Computed values

Crystal; Symmetry; Method; Result; experiment
antimony tribromide (SbBr3); R-3; HSE06+D3; "calculated smallest valence-to-conduction band separation at the same k-point 3.40 eV; density 4.36 g cm⁻³; energy above the lowest-energy combination of other phases 22 meV/atom"; SbBr3 (phase not stated): density 4.35 g/cm³ (298 K)
CsInBr2; P4/mmm; DFT-HSE06; calculated smallest valence-to-conduction band separation at the same k-point 2.55 eV; -
KSnAs; P6_3mc; DFT-HSE06; calculated smallest valence-to-conduction band separation at the same k-point 1.17 eV; -
Na3SF; Pm-3m; HSE06+D3; "calculated smallest valence-to-conduction band separation at the same k-point 4.18 eV; density 2.52 g cm⁻³; energy above the lowest-energy combination of other phases 31 meV/atom"; -
LiSnF3; R3m; rev-vdW-DF2; calculated smallest valence-to-conduction band separation at the same k-point 4.00 eV; -
KIn(SeO4)2; R-3; DFT-HSE06; calculated smallest valence-to-conduction band separation at the same k-point 5.08 eV; -
CsRb4SbTe; P4/mmm; DFT-HSE06; calculated smallest valence-to-conduction band separation at the same k-point 1.13 eV; -
zincite (zinc oxide); -; DFT-HSE06; "calculated smallest valence-to-conduction band separation at the same k-point 2.51 eV; density 5.66 g cm⁻³; energy above the lowest-energy combination of other phases -961 meV/atom"; band gap 3.3 eV (adamantine, 300 K), density 5.67 g/cm³ (wurtzite, 300 K)
RbScTe4; P4/nbm; DFT-HSE06; "calculated smallest valence-to-conduction band separation at the same k-point 1.19 eV; calculated fundamental gap including spin–orbit effects 0.35 eV"; -
GaAsH2Cl2; Pmmn; DFT-HSE06; calculated smallest valence-to-conduction band separation at the same k-point 3.74 eV; -
SrBeSiO4; I-4; DFT-HSE06; calculated smallest valence-to-conduction band separation at the same k-point 6.87 eV; -
SnO2; Pnma; DFT-HSE06; calculated smallest valence-to-conduction band separation at the same k-point 3.28 eV; SnO2 (P42/mnm): band gap 3.6 eV (0 K)
AgPbSF; P4/nmm; DFT-HSE06; calculated smallest valence-to-conduction band separation at the same k-point 2.64 eV; -
Ac2MgGeO6; Fm-3m; DFT-HSE06; calculated smallest valence-to-conduction band separation at the same k-point 5.50 eV; -
SnGeI4; Pmm2; DFT-HSE06; "calculated smallest valence-to-conduction band separation at the same k-point 1.43 eV; calculated fundamental gap including spin–orbit effects 0.98 eV"; -
RbBaInAs2; Cmc21; DFT-HSE06; "calculated smallest valence-to-conduction band separation at the same k-point 0.70 eV; density 4.64 g cm⁻³; energy above the lowest-energy combination of other phases 14 meV/atom"; -